DFT results

[r2SCAN+rVV10] CuFeO3(0001) surface (R-3, #148), film 9.1 angstroms in thickness (remark: not the ground state): magnetization M = 0.60 μ_B/atom
[PBEsol+D3] NdP (Fm-3m), (001) surface, 8.7 Å film: magnetization M = 1.51 μ_B/atom
[rVV10] V2Hf3S10 (C2/m, #12), two-dimensional (2D) nanosheet, 2L: magnetization M = 0.13 μ_B/atom
[HSE06] Hf2Fe3Sn (P63/mmc), (10-10) surface, 8.8 Å film: magnetization M = 1.09 μ_B/atom
[HSE12] OsK2Br6 (C2/m, #12): magnetization M = 0.22 μ_B/atom
[r2SCAN+rVV10] CrCa3N3(001) surface (Cmcm, #63), film 10.0 angstroms in thickness (remark: doubtful: the cells may be in different spin or electronic states, so their differences needn't come from the stated change): magnetization M = 0.00 μ_B/atom
[LDA] Sn2MnO2Cl2 (C2/m, #12) (remark: not the ground state): magnetization M = 0.71 μ_B/atom
[PBEsol] Y3Fe2B2N3 (I4/mmm), (100) surface, 6.8 Å film: magnetization M = 0.30 μ_B/atom